Sb-site Bi (Bi_Sb) (next to 6 Te) in GeSSb2Te3 (R3m) (site fraction 1/8) was studied in rev-vdW-DF2, where its lattice constant a equals 4.198 Å, its mean distance from the doped site to its 6 nearest neighbours equals 3.155 Å and its change in volume per atom equals 0.549 %.

Within DFT (PBEsol), VZrCN (P3m1) is found to have a lattice constant a of 2.967 Å, a lattice constant c of 5.548 Å, a density of 6.602 g/cm³, a mean distance to the nearest neighbour of 2.153 Å and a mean distance from V to its 6 nearest neighbours of 2.115 Å.

Within DFT-LDA, Al-site Zn (Zn_Al) (site 3 of 3) in ordered Ga0.5Al1.5O3 (R3) (site fraction 1/12) is found to have a lattice constant a of 4.814 Å, a lattice constant c of 13.06 Å, a mean distance from the doped site to its 6 nearest neighbours of 2.022 Å and a change in volume per atom of 1.125 %.

As measured, Ti2O (P-3m1) has a = 2.959, c = 4.845 Å (hexagonal) and a density of 5 g/cm³ (hexagonal, X-ray density). anti-CdI2-type dititanium monoxide (P-3m1) was studied in DFT (PBEsol), where its lattice constant a equals 2.953 Å, its lattice constant c equals 4.728 Å, its density equals 5.196 g/cm³, its mean distance to the nearest neighbour equals 2.111 Å and its shortest distance between two atoms equals 2.111 Å.

When RbCdBr3 (NH4CdCl3 type, Pnma) is measured, the density is 4.68 g/cm³. Within DFT (r2SCAN), RbCdBr3 (Pm-3m) is found to have a lattice constant a of 5.509 Å, a density of 4.346 g/cm³, a mean distance to the nearest neighbour of 2.983 Å and a mean distance from Rb to its 12 nearest neighbours of 3.895 Å.

Within DFT (r2SCAN), C substituting for N (site 3 of 4) in Ge3N4 (P31c) (1 in 16) is found to have a lattice constant a of 8.296 Å, a lattice constant c of 5.902 Å, a mean distance from the doped site to its 3 nearest neighbours of 1.903 Å and a change in volume per atom of 1.009 %.

N6SnTi5 (C2/m) was studied in DFT (PBE), where its lattice constant a equals 15.86 Å, its lattice constant b equals 3.050 Å and its lattice constant c equals 5.395 Å.

GeSb2Se2Te2 (R3m) was studied in rev-vdW-DF2, where its lattice constant a equals 4.165 Å, its lattice constant c equals 39.90 Å, its density equals 6.061 g/cm³, its mean distance to the nearest neighbour equals 2.879 Å and its mean spacing of the layers equals 13.30 Å.